GeSiO4 (Cmmm), +1% biaxial strain in the (001) plane
functional: GGA-PBEsol
CBM effective mass: 0.34 mₑ

Hf2 S6 Zr1, atomically thin sheet, biaxial strain ε∥ = +1.5%
functional: GGA-PBE
remark: doubtful
CBM effective mass: 0.50 mₑ

Au1 I1, atomically thin sheet
functional: LDA
remark: doubtful
CBM effective mass: 1.51 mₑ

rhombohedral S4 Se3 Zn7 (#160)
functional: PBEsol+D3(BJ)
CBM effective mass: 0.15 mₑ

cubic Cl3 Cs1 Tl1 (#225)
functional: LDA
CBM effective mass: 0.29 mₑ

trigonal Ga1 In3 S2 Se2 (#156)
functional: r2SCAN+D3(BJ)
CBM effective mass: 0.15 mₑ

rhombohedral Cd1 O6 Sn2 Zn1 (#146), strained +1.2% in shear between [0001] and [11-20]
functional: GGA-PBE
CBM effective mass: 0.16 mₑ

orthorhombic Cu1 O4 Sc1 Si1 (#24), under an applied pressure of 3 GPa
functional: r²SCAN
CBM effective mass: 0.67 mₑ

calcite-type MnCO3, -1.5% (10-10) biaxial strain, out-of-plane dimension fixed
functional: LDA+U
CBM effective mass: 1.21 mₑ

hexagonal Na2 O4 Sn1 Sr1 (#187), uniaxial strain ∥ [0001]: +1.6%, transverse dimensions constant
functional: GGA-PBE
CBM effective mass: 0.44 mₑ

orthorhombic K1 O6 Sc1 Zr2 (#25)
functional: LAK
CBM effective mass: 0.83 mₑ

pyrochlore Bi2Sn2O7 (#227)
functional: WC
CBM effective mass: 0.39 mₑ